First-principles data

Task: estimate the hybrid DFT (HSE06) result for (Sr, Nb)-codoped t-Hf0.5Zr0.5O2 (P42/nmc) with dopants on 6.25% and 12.5% of cation sites, respectively (stress-free, Hf13Zr13Nb4Sr2O64 SQS supercell, one configuration) (remark: the same calculation in r2SCAN+rVV10 missed its lab check; the tetragonal cell is distorted, and is tetragonal only on average).
Answer: one third of the trace of the static dielectric tensor at fixed strain 37.7, smallest eigenvalue of the static ε_r tensor at zero strain change 18.9, intermediate principal static dielectric constant at constant strain 42.2 and largest principal static relative permittivity ε^S 52.0

Task: estimate the HSE06 on r2SCAN geometries result for a Ga atom (bonded to 4 O; 2.37 Å from the defect) at interstitial H (charge +1; as a hydroxyl; nearest metals Ga at 2.4 Å, Zn at 2.5 Å, Ga at 2.5 Å, Ga at 2.6 Å and Zn at 3.3 Å) in amorphous Ga-Zn oxide (Ga:Zn = 2:1) (remark: such values missed their lab check; a learned potential made the glass).
Answer: C_Q(⁷¹Ga) 18.8 MHz

Q: What does B2GP-PLYP-D3(BJ)//ωB97X-D3(BJ) give for gaseous Co(acac)(CO) (name: (acetylacetonato)(carbonyl)cobalt) (remark: not checked against measurements)?
A: The VIE is 8.16 eV and the adiabatic ionization energy (AIE) is 7.51 eV.

Q: What does HISS give for a Si dangling bond (backed by two Si and one O) with added O near the interface of SiO2 on Si0.75Ge0.25(001) strained to Si (at a depth of 0.8 Å in the Si0.75Ge0.25 from interface 2) (remark: one site in one model; the site was built around H, so may be tight; a lower structure may be missing; the passivant also bonds to other atoms; not checked against measurements)?
A: The defect passivation energy with a reservoir of O2 molecules and a mid-gap Fermi level in Si0.75Ge0.25 (negative for an exothermic reaction) is -3.43 eV and the passivation reaction energy (negative if exothermic) from H2O, releasing H2 (Fermi level at mid-gap of Si0.75Ge0.25) is -0.67 eV.

Q: What does optB88-vdW//rev-vdW-DF2 give for SiH2I2(ads) on Mo3Si(110) (Si-term., 3.7 PF3/nm² preadsorbed) (slab area 1.35 × 10⁻¹⁴ cm² per cell) (remark: the same calculation in rev-vdW-DF2 missed its lab check on clean surfaces; the layer rearranges into a higher form than its reference, and a lower one may exist; an adsorbed state may be short-lived; it may split as it lands)?
A: The change in adsorption energy relative to the clean surface (positive = weaker binding) is 0.78 eV.

Task: estimate the harmonic transition-state theory on rev-vdW-DF2 result for the reaction CH3CH(CH3)O* → CH3C(CH3)O* + H* on Co(0001) (remark: this method missed its lab check on barriers).
Answer: log10 of the forward rate constant in s⁻¹ at 200 °C 5.4, log10 of the forward rate constant in s⁻¹ at 300 °C 6.7, log10 of the forward rate constant in s⁻¹ at 400 °C 7.7 and lg(k_rev/s⁻¹) at 300 °C, site-normalised, unit coverages 8.4

Task: estimate the HSE06-D3(BJ)//r2SCAN+rVV10 with a CCSD(T) cluster correction result for the etch step (*O)SiF3 + HF(g) + H2O(g) → *OH + H2O(g) + SiF4(g) (HF breaking the last Si-O back bond, with H2O as the proton's relay; once the site has reacted with 2 HF) on a-SiO2 (1.4 free OH nm⁻²) (at the Si atom initially coordinated to three F at 1.56, 1.57 and 1.58 Å and one O at 1.59 Å, breaking the 1.59 Å bond, 1.45 nm² supercell) (remark: r2SCAN+rVV10 missed its lab check on barriers; one patch of a glass that a learned potential made; one site of one small amorphous model; the surface is metastable, as it has a lower form).
Answer: activation barrier relative to the adsorbed reactants 0.59 eV, transition-state energy relative to the separated reactants -0.54 eV, reverse activation barrier with respect to the adsorbed final state 0.49 eV and overall activation barrier including desorption (largest uphill energy difference from any state to a later one) 1.18 eV

Q: What does harmonic transition-state theory on r2SCAN+rVV10//rev-vdW-DF2 give for the reaction Rh(Cp)* + O* → Rh(cyclo[CCHCHCHCH])* + OH* on Rh(100) (remark: the same calculation in rev-vdW-DF2 missed its lab check on barriers; an adsorbate's ring lies on the surface, and has nearly left its metal)?
A: The lg(k_rev/s⁻¹) at 300 °C, site-normalised, unit coverages is -2.0.

Task: estimate the rev-vdW-DF2 result for an ordered monolayer of the alcohol C10H5F17O (R-OH → RO* + ½ H2, R = 1H,1H,2H,2H-perfluorodecyl) on clean silver (111) surface (3.47 molecules/nm², 1 per cell) (remark: this kind of calculation missed its lab check; such tilts were far too large).
Answer: tail tilt angle θ from the surface normal 35 °

Task: estimate the r2SCAN molecular dynamics result for a recoiling Sb atom in GaSb (F-43m) (bonded to 4 Ga, 144-atom cell at 0 K, kicked along [0.32 -0.48 1], 26° from pointing at a bonded neighbour, on a line that passes 1.2 Å from the Ga atom 2.4 Å ahead, one trajectory after a recoil of 11.9 eV).
Answer: final N_vac(Ga) 1, final N_vac(Sb) 0.00, final count of defect atoms (interstitials + shifted atoms + antisites) 1, like-atom replacement count 0.00 and final PKA distance d_final from its starting site 0.3 angstrom

Q: What does PBEsol on r2SCAN+rVV10 geometries give for a T-phase (P42/nmc) Hf0.5Zr0.5O2 (101) film with 6 layers of metal ions and vacuum on both sides (indexing cell: 3.6 × 3.6 × 5.2 Å, cation order: alternating Hf/Zr planes, H2O coverage: 2 per 45 Å² cell on each face) (remark: the same calculation in r2SCAN+rVV10 missed its lab check)?
A: The γ_surf (mean of both faces, relative to the crystal and free H2O at 0 K) is 0.25 J/m^2.

Task: estimate the PBEsol ΔSCF on HSE06 geometries result for an Al atom (bonded to 3 N at 1.87 to 1.91 Å; 1.9 Å from the defect's centre; 1.0 Å into the Al0.25Ga0.75N from the interface at the N face (000-1) of GaN) at an N vacancy (charge 0; spin moment 1 μB; 1.6 Å into the Al0.25Ga0.75N from the interface at the N face (000-1) of GaN) in a stack of coherently strained Al0.25Ga0.75N on GaN(0001) (remark: atoms' shifts narrowly missed their lab check; one small model of the interface; the alloy is an ordered stand-in; the mean of any spin-split line; includes a move of the unpaired electrons, which photoemission may not show; the frozen core made Al's shifts 12% off in test molecules).
Answer: E_B(Al 2p) − ⟨E_B⟩(Al 2p inside defect-free Al0.25Ga0.75N) 0.01 eV

Q: What does PBEsol on HSE06 geometries give for an N vacancy (charge 0; spin moment 1 μB; 3.7 Å into the amorphous Si3N4 from the interface at the N face (000-1) of Al0.25Ga0.75N; nearest its centre are Si at 1.1 Å, Si at 2.2 Å and Si at 2.3 Å) in a stack of Si3N4/Al0.25Ga0.75N structure with polar interfaces (remark: atoms' shifts narrowly missed their lab check; one small model of the interface; the carrier is trapped on other atoms nearby)?
A: The change in initial-state Si 2p binding energy caused by the defect at one atom 1.1 Å from its centre is -1.01 eV, the change in initial-state Si 2p binding energy caused by the defect at one atom 2.2 Å from its centre is -1.18 eV, the change in initial-state Si 2p binding energy caused by the defect at one atom 2.3 Å from its centre is -1.29 eV, the change in initial-state N 1s binding energy caused by the defect at one atom 2.6 Å from its centre is 0.18 eV, the change in initial-state N 1s binding energy caused by the defect at one atom 2.7 Å from its centre is -0.05 eV and the change in initial-state N 1s binding energy caused by the defect at one atom 2.8 Å from its centre is 0.28 eV.

Q: What does RPBE on r2SCAN geometries give for palladium diffusion via vacancies in tantalum silicide TaSi2 (P6_222) (Ta-substitutional, in a pair with V_Ta, rich limits at Δμ_i = 0 or zero vacancy formation energy, whichever is reached first, without other compounds) (remark: the same calculation in r2SCAN missed its lab check; an upper bound; diffusion in real samples may be far faster)?
A: The activation energy of diffusion with equilibrium vacancies, Ta-rich is 7.96 eV and the activation energy of diffusion with equilibrium vacancies, Si-rich is 6.62 eV.

Q: What does PBEsol on HSE06 geometries give for F on O's site next to Y on Hf's site in monoclinic HfO2 (P21/c) (charge +1, spin 1/2, on the O site with 3 Hf at a mean 2.08 Å, about C1 symmetry, nucleus: Hf with 7 O at 2.04 to 2.25 Å, 3.49 Å from the atom with the most spin)?
A: The spin density integrated over the atom's Voronoi cell is -0.004 electrons.

Q: What does DD-r2SCAN give for Pb on Al's site in α-Al2O3 (R-3c) (net spin 0 μB at charge +1 and 1 μB at charge 0) (remark: such barriers missed their lab check, and real ones can be far lower)?
A: The classical activation energy for electron capture at charge +1, from the CC diagram is 1.50 eV, the Marcus activation energy for electron capture by the defect in charge state +1 is 1.63 eV and the activation barrier for capture of a hole at charge 0, Marcus model is 1.95 eV.

Q: What does PBE0-D3(BJ)/SMD//B3LYP-D4 give for the wet-etch step in which H3PO4 in water breaks the Si-O bond of the SiO2 cluster model Si(OH)3-OSiH3 (1 extra explicit water, etchant concentration 1 mol dm⁻³, secondary associative pathway (the lowest path found is another)) (remark: this method missed its lab check)?
A: The effective activation Gibbs energy at 25 °C (maximum rise above the lowest preceding minimum, reactants included) is 73.7 kJ mol⁻¹.

Q: What does rev-vdW-DF2//r2SCAN+rVV10 give for SiMe3(NMe2) adsorbed on AlN(10-10), with one NH2 on each top Al and one H on each top N (non-dissociative adsorption, θ = 1.08 nm⁻²) (remark: not checked against measurements)?
A: The E_ads (negative for stable adsorption) is -0.51 eV.

Task: estimate the DFT (r2SCAN) result for an O atom (bonded to 3 Ga; 3.08 Å from the defect) at an O vacancy with one H 3.9 Å away (charge -1; as H on metal; the missing O was bonded to 2 Ga and 2 Zn; the metals nearest to the vacant site are Ga at 1.4 Å, Ga at 1.7 Å, Ga at 2.1 Å, Ga at 3.0 Å and Ga at 3.6 Å) in amorphous oxide of Ga and Zn in the atomic ratio 5:1 (remark: such values missed their lab check; a learned potential made the glass; metals trap two of the electrons).
Answer: ¹⁷O NMR quadrupolar coupling parameter C_Q 5.29 MHz and electric field gradient asymmetry parameter 0.43

Q: What does DFT (PBEsol) give for diffusion of the pair of substitutional S and a vacancy on Si sites along the coincidence interface of Si-terminated NiSi2(111) with O-terminated α-quartz SiO2(0001) (matched at 7:4 surface cells, rotated by 19.1°, SiO2 strained by 2.4% and 2.4%) (remark: the same calculation in r2SCAN missed its lab check; an idealized interface; metastable, as the host can rebuild around the defect; a lower path may exist)?
A: The ΔE_m ([-101]) is 3.07 eV, the ΔE_m ([1-21]) is 3.07 eV, the migration barrier along the easiest direction, referenced to bulk is 1.67 eV and the migration barrier in the easiest direction minus the bulk's, plus the segregation energy is 0.30 eV.

Task: estimate the PBE0-D3(BJ)//ωB97X-D3(BJ) result for the gas-phase ion-pair formation e⁻ + NbF5(SMe2) → NbF4(SMe2)⁺ + F⁻ + e⁻ (remark: not checked against measurements).
Answer: 0 K thermochemical limit for the reaction 9.00 eV

Task: estimate the optB88-vdW//rev-vdW-DF2 result for the reaction N2H4* → 2 NH2* on Ru(0001) precovered with 1.3 chd per nm² (1.59 nm² cell, chd: 1,3-cyclohexadiene) (remark: the same calculation in rev-vdW-DF2 missed its lab check on clean surfaces' barriers; the search may have missed a lower arrangement of the layer).
Answer: activation energy (E_a) relative to the adsorbed reactant state 0.21 eV and reverse barrier height, E_b,rev, from products at infinite separation on the surface 2.03 eV

Task: estimate the transition-state theory on ωB97M-V//r2SCAN+rVV10 result for the ligand transfer F* + SiH2Cl2 → Cl* + SiH2FCl, which hands Cl to a top Li atom (originally bonded to 5 F) on LiF(100) (1.18 nm² cell) (remark: r2SCAN+rVV10 missed its lab check on barriers; a higher saddle may lie on the way; a lower path may exist; the saddle may be that of another motion).
Answer: base-10 logarithm of the forward rate per unoccupied site in s⁻¹, from the gas at 1 Torr, 150 °C -8.4, base-10 logarithm of the forward rate per unoccupied site in s⁻¹, from the gas at 1 Torr, 250 °C -6.5, base-10 logarithm of the forward rate per unoccupied site in s⁻¹, from the gas at 1 Torr, 350 °C -5.2, log10 of the rate coefficient in s⁻¹ for crossing the activation barrier from the adsorbed state, 150 °C -0.6, log10 of the rate coefficient in s⁻¹ for crossing the activation barrier from the adsorbed state, 250 °C 1.8 and log10 of the rate coefficient in s⁻¹ for crossing the activation barrier from the adsorbed state, 350 °C 3.5

Q: What does hybrid DFT (HSE06) give for a lithium–tin defect pair (Li_Ga–Sn_Ga) in beta-Ga2O3 (lowest-energy configuration for each charge state) (remark: not checked against measurements)?
A: The acceptor ionization energy (0/1-) is 1.18 eV, the pressure coefficient of the (0/-1) charge transition level with respect to the valence band edge is -1 meV/GPa and the pressure coefficient of E_C − ε(0/-1) is 47 meV/GPa.

Task: estimate the DFT (r2SCAN) result for an O atom (bonded to 3 Ga; 3.90 Å from the defect) at an O vacancy holding one H (charge -1; as H on metal; the missing O was bonded to 1 In and 2 Ga; nearest metals Ga at 1.4 Å, Ga at 1.6 Å, In at 2.4 Å, Ga at 2.8 Å and Ga at 3.4 Å) in amorphous oxide of In and Ga in the atomic ratio 1:5 (remark: not checked against measurements; a learned potential made the glass; metals trap two of the electrons, and in HSE06 such forms are almost never as stable as charge +1; without the cell's charged background, about 0.2 eV higher per unit of positive charge; with the core hole its sign may differ).
Answer: O 1s XPS binding energy shift (initial-state approximation) referenced to the mean of all O sites in the defect-free film -0.79 eV and initial-state O 1s core-level binding energy shift relative to the same atom in the defect-free structure -0.13 eV

Task: estimate the r2SCAN+rVV10 result for a C atom (bonded to 3 H and Si) of intact adsorbed SiMeCl3 on Ir(111) with one fcc-bound O atom per four top-layer Ir atoms (2×2 periodicity) (adsorbed at an areal density of 0.98/nm²) (remark: at best metastable, as a reacted form is lower).
Answer: interatomic distance between bonded C and H atoms 1.09 angstrom, interatomic distance between bonded C and Si atoms 1.83 angstrom and vertical distance above the highest heavy atom of the adsorbate-free surface 2.8 angstrom

Q: What does LAK on r2SCAN geometries give for an O atom (neighbours Ga at 1.90 Å (which has 4 O), Zn at 1.99 Å (4 O), Zn at 2.07 Å (4 O), Zn at 2.10 Å (4 O); 2.2 Å from the defect) at an O vacancy (charge +2; the missing O was bonded to 2 Ga and 1 Zn; nearest metals Ga at 2.0 Å, Zn at 2.5 Å, Zn at 3.1 Å, Ga at 3.2 Å and Zn at 3.4 Å) in amorphous indium gallium zinc oxide with an atomic ratio of In:Ga:Zn = 1:3:6 (remark: such values missed their lab check; a learned potential made the glass; includes a lasting rearrangement of the glass)?
A: The ¹⁷O NMR quadrupolar coupling parameter C_Q is -2.89 MHz and the electric field gradient asymmetry parameter is 0.57.

Q: What does ωB97M-V/SMD//B3LYP-D4 give for the splitting of the Si–F bond in Si(SiH3)3–F (a cluster mimicking Si after halogen-based etching) by molecular water under aqueous conditions (extra explicit H2O: 6, medium: pure water, mechanism: associative) (remark: this method missed its lab check; the change with temperature is unreliable; rough, as its top isn't a saddle)?
A: The decadic logarithm of the Eyring–Polanyi rate per bond in s⁻¹ at 80 °C in neat water is 2.9 and the decadic logarithm of the Eyring–Polanyi rate per bond in s⁻¹ at 160 °C in neat water is 2.9.

Task: estimate the r2SCAN+rVV10 result for zb-ZnO:Na,Y with Na on 8.33% and Y on 8.33% of cation sites (stress-free, Zn40Na4Y4O48 SQS supercell, one configuration) (remark: not checked against measurements).
Answer: a-axis length 4.620 angstrom

Task: estimate the rev-vdW-DF2//r2SCAN+rVV10 result for a neutral C atom on Si's site in clean Si(001)-2×1, strained by −1.5% in its plane (simulation box cross-sectional area: 2.29 nm2) (remark: r2SCAN+rVV10 missed its lab check).
Answer: surface segregation energy from the 9th to the 2nd atomic layer, negative if favored -0.18 eV

Q: What does DFT (r2SCAN) give for Ti2AlC (P63/mmc) (MAX-phase structure, in shear on (10-10) along [-12-10], other stresses relaxed)?
A: The bond length d of the most stretched Al–Al pair at a shear strain of 17.5% is 3.344 angstrom, the bond length d of the most stretched Al–Al pair at a shear strain of 21% is 3.408 angstrom, the bond length d of the most stretched Al–Al pair at a shear strain of 22.8% is 3.439 angstrom and the bond length d of the most stretched Al–Al pair at a shear strain of 24.5% is 3.469 angstrom.

Task: estimate the transition-state theory with Eckart tunneling on r2SCAN-D4//ωB97X-D3(BJ) result for the gas-phase abstraction Ru(chd)(CO)3 + O → Ru(cyclo[CH2CHCHCHCHCH])(CO)3 + OH (chd: 1,3-cyclohexadiene) (remark: not checked against measurements; in ωB97M-V at 300 °C it's limited by collisions, so only an upper bound; a far lower saddle may exist; overstated, as the saddle lies below the reactants; the pair may be trapped as a complex; a second search found a slower path, over a saddle).
Answer: log10 of the bimolecular rate constant in cm³/(molecule·s) at 100 °C (high-pressure limit) -9.2, log10 of the bimolecular rate constant in cm³/(molecule·s) at 200 °C (high-pressure limit) -9.2, log10 of the bimolecular rate constant in cm³/(molecule·s) at 300 °C (high-pressure limit) -9.2 and log10 of the bimolecular rate constant in cm³/(molecule·s) at 400 °C (high-pressure limit) -9.1